ordered W$_{0.5}$Mo$_{0.5}$O$_3$ (P4mm)
functional: r²SCAN
remark: doubtful
effective mass of electrons: 0.26 m_0

PbZnI$_4$ (P3m1), +2.4% biaxial strain in the (0001) plane
functional: PBEsol
effective mass of electrons: 0.50 m_0

AlBN$_2$ (R3m), -0.5% uniaxial strain along [0001]
functional: SCAN
effective mass of electrons: 0.42 m_0

LaBiFe$_2$O$_6$ (R3)
functional: PBE
remark: doubtful
effective mass of electrons: 2.95 m_0

antifluorite potassium hexachlororhenate (Fm-3m)
functional: PBEsol
remark: doubtful
effective mass of electrons: 1.41 m_0

YLaAl$_2$O$_6$ (P-3m1)
functional: LDA
effective mass of electrons: 0.41 m_0

ordered Ca$_{0.5}$Sr$_{0.5}$SnO$_3$ (P4/mmm)
functional: AM05
effective mass of electrons: 0.17 m_0

GeSi$_{11}$ (Cm), +3.6% biaxial strain in the (001) plane
functional: optB88-vdW
remark: doubtful: the gap is so narrow that the bands may be inverted
effective mass of electrons: 0.28 m_0

cubic strontium zirconate (Pm-3m)
functional: PBEsol
effective mass of electrons: 0.48 m_0

ordered GaTe$_{0.25}$Se$_{0.5}$S$_{0.25}$ (P3m1)
functional: PBE+D3(BJ)
effective mass of electrons: 0.12 m_0

InScO$_3$ (C2/m), on the lattice of InGaO3
functional: r²SCAN
effective mass of electrons: 0.46 m_0

Ba$_3$GeS$_4$ (Pm-3m)
functional: PBEsol
effective mass of electrons: 0.21 m_0

TiSiC$_2$ (P3m1), -2.4% uniaxial strain along [11-20], other dimensions held
functional: PBEsol
effective mass of electrons: 0.94 m_0

Sr2HfGeO6 (Fm-3m), on the lattice of Sr2HfSnO6
functional: r²SCAN+rVV10
effective mass of electrons: 0.36 m_0

Hg2WO4 (C2/c)
functional: PBEsol
effective mass of electrons: 0.54 m_0

ordered Mg$_{0.75}$Cd$_{0.25}$S (P-43m), -1.5% biaxial strain in the (111) plane
functional: LDA
effective mass of electrons: 0.22 m_0

ordered Hf$_{0.5}$Zr$_{0.5}$GeO$_4$ (I-4), -3% biaxial strain in the (001) plane, other dimensions held
functional: r²SCAN
remark: doubtful
effective mass of electrons: 1.26 m_0

Li$_2$GeTeO$_6$ (R3), +2% biaxial strain in the (0001) plane, other dimensions held
functional: LAK
effective mass of electrons: 0.53 m_0

PbSnO2, sheet, +2% uniaxial strain in its plane, at right angles to a shortest lattice vector, other dimensions held
functional: PBE
effective mass of electrons: 0.50 m_0

ordered Cd$_{0.5}$Hg$_{0.5}$ClBr (P2$_1$/m)
functional: vdW-DF2
effective mass of electrons: 0.34 m_0

ordered W$_{0.5}$Mo$_{0.5}$Te$_2$ (P-6m2)
functional: LDA
effective mass of electrons: 0.41 m_0

cubic perovskite RbZnF3 (Pm-3m), +2% biaxial strain in the (110) plane, other dimensions held
functional: r²SCAN
effective mass of electrons: 0.44 m_0

LiZnPTe$_4$ (I-4)
functional: mBJ
effective mass of electrons: 0.80 m_0

MgLaLuO4 (I4mm)
functional: r²SCAN
effective mass of electrons: 0.55 m_0

MoS2, sheet, +1.5% uniaxial strain along a shortest lattice vector
functional: PBE
effective mass of electrons: 0.44 m_0

AlSe (C2/m)
functional: r²SCAN+D3(BJ)
effective mass of electrons: 0.44 m_0

ordered Mg$_{0.125}$Cd$_{0.375}$Zn$_{0.5}$O (P3m1), -2% biaxial strain in the (0001) plane
functional: PBEsol
remark: doubtful: the gap is so narrow that the bands may be inverted
effective mass of electrons: 0.08 m_0

yttrium tantalate (YTaO$_4$) (P-4m2), at 4.5 GPa
functional: PBE
remark: doubtful
effective mass of electrons: 0.67 m_0

SnBr4 (P21/c), at 4 GPa
functional: LDA
effective mass of electrons: 0.35 m_0

Pb$_2$AlNbO$_6$ (P4/mmm)
functional: PBE
remark: doubtful
effective mass of electrons: 0.43 m_0

baddeleyite-type hafnium oxide, +2% uniaxial strain along [010]
functional: PBEsol
effective mass of electrons: 1.12 m_0

ordered Ti$_{0.5}$Zr$_{0.5}$S$_2$ (P3m1), -1.5% uniaxial strain along [11-20]
functional: GLLB-SC
remark: doubtful
effective mass of electrons: 0.88 m_0